DFT results

At the r2SCAN level, a Cd-for-In substitution in delafossite InAgO2 [R-3m, rhombohedral] (site fraction 1/7) shows a lattice parameter along the a axis of 3.296 angstrom, a unit-cell parameter c of 18.88 angstrom, an average distance from the impurity site to the 6 nearest atoms of 2.294 angstrom and a volume change per atom of 0.333 %.
At the r2SCAN level, Se substituting for O (4-fold site) in CaTiO3 [Imma] (1 in 24) shows a lattice parameter along the a axis of 5.519 angstrom, a unit-cell parameter c of 5.515 angstrom and an average distance from the impurity site to the 2 nearest atoms of 2.348 angstrom.
According to r2SCAN, Al2Ru [I4/mmm, tetragonal] has a lattice parameter along the a axis of 3.122 angstrom and a unit-cell parameter c of 8.435 angstrom.
At the HSE06 level, a Se-for-Te substitution (next to 4 Ba and 2 Ca) in ordered Ba0.75Ca0.25Te [P2/c, monoclinic] (12.5% Se doping) shows a lattice parameter along the a axis of 8.385 angstrom, a b of 9.690 angstrom, a unit-cell parameter c of 8.378 angstrom, an average distance from the impurity site to the 6 nearest atoms of 3.321 angstrom and a volume change per atom of -2.031 %.
In experiments on InSb (cubic, F-43m), the density is 5.775 g/cm³ (300 K). According to r2SCAN, InSb [P42/mnm, tetragonal] has a lattice parameter along the a axis of 7.999 angstrom, a unit-cell parameter c of 4.649 angstrom, a mass density of 5.283 g/cc, an average nearest-neighbor distance ⟨dNN⟩ of 2.824 angstrom and a closest atom–atom distance of 2.824 angstrom.
At the r2SCAN level, a Ge-for-Si substitution (next to 4 Mn and 1 Si) in FeMnSi4 [P4/mmm, tetragonal] (site fraction 1/36) shows a lattice parameter along the a axis of 2.717 angstrom, a unit-cell parameter c of 10.23 angstrom, an average distance from the impurity site to the 5 nearest atoms of 2.422 angstrom and a volume change per atom of 0.445 %.
At the PBEsol level, N substituting for O (site 2 of 4) in Sc3AlO6 [Cmc21] (1 in 24) shows a lattice parameter along the a axis of 8.263 angstrom, a b of 10.33 angstrom, a unit-cell parameter c of 5.061 angstrom, an avg. dopant–NN distance of 1.862 angstrom and a volume change per atom of 0.619 %.
At the PBEsol level, an Au-for-Pd substitution (site 2 of 4) in BiPd9Fe2 [P4/mmm, tetragonal] (site fraction 1/18) shows a lattice parameter along the a axis of 3.923 angstrom, a unit-cell parameter c of 11.75 angstrom, an average distance from the impurity site to the 12 nearest atoms of 2.754 angstrom and a volume change per atom of 0.702 %.
According to r2SCAN, a Zr-for-Ti substitution (14-fold site) in Ti5Si4 [P41212, tetragonal] (site fraction 1/20) has a lattice parameter along the a axis of 6.718 angstrom, a unit-cell parameter c of 12.21 angstrom, an average distance from the impurity site to the 14 nearest atoms of 2.881 angstrom and a volume change per atom of 1.415 %.
According to PBEsol, CsLaIn2Br6 [R3] has a lattice parameter along the a axis of 8.179 angstrom and a unit-cell parameter c of 21.22 angstrom.
According to r2SCAN, Al3PtRu4Ti2 [R3m, rhombohedral] has a lattice parameter along the a axis of 4.281 angstrom, a unit-cell parameter c of 26.18 angstrom, a mass density of 9.302 g/cc, an average nearest-neighbor distance ⟨dNN⟩ of 2.575 angstrom and a closest atom–atom distance of 2.522 angstrom.
According to r2SCAN, SnGa2Ca [Pnma, orthorhombic] has a lattice parameter along the a axis of 7.256 angstrom, a b of 4.610 angstrom and a unit-cell parameter c of 11.30 angstrom.